Computed values

Within RPBE on rescaled r²SCAN geometries, a freestanding (010) thin film (t = 0.67 nm) of orthorhombic NiSi (nickel monosilicide) (Pnma) (4 atomic layers thick, top surface covered by an ordered fluorine overlayer at 3.5 atoms nm⁻², T = 300 K, current ∥ [100]) (remark: not checked against measurements) is found to have a ballistic conductance per width (Fermi level shifted by -0.2 eV) of 3.68 G₀/nm, a ballistic conductance per width (Fermi level shifted by -0.1 eV) of 3.85 G₀/nm, a ballistic conductance per width (Fermi level shifted by +0.1 eV) of 5.08 G₀/nm and a ballistic conductance per width (Fermi level shifted by +0.2 eV) of 5.07 G₀/nm.
the asymmetric (1 0 1)/(4 3 -5) GB with 44° misorientation in Os2Al3-type Ru2Al3 was studied in DFT-r2SCAN, where its radius of the largest interstitial hole, to the nearest nucleus equals 2.12 Å.
CH3OH adsorbed on Si-terminated C49-TiSi2(021) (axes a < c < b) was studied in rev-vdW-DF2 (remark: this method missed its lab check), where its adsorption energy (negative if bound) equals -0.51 eV and its formation energy (against CH4(g), H2O(g) and H2(g)) equals 0.67 eV.
Within LAK + Boltzmann transport with a constant mean free path, hexagonal intermetallic YAuIn (P-62m) (r2SCAN-optimized geometry) (remark: the same calculation in r2SCAN missed its lab check; so anisotropic that a polycrystal's value can lie far from the mean) is found to have an ordinary weak-field Hall coefficient at 295 K (negative if electron-like) (field along a) of 3.26 ×10⁻¹⁰ m³/C, an ordinary weak-field Hall coefficient at 295 K (negative if electron-like) (field along c) of 49.0 ×10⁻¹⁰ m³/C and an ordinary weak-field Hall coefficient at 295 K (negative if electron-like) (averaged over directions) of 18.5 ×10⁻¹⁰ m³/C.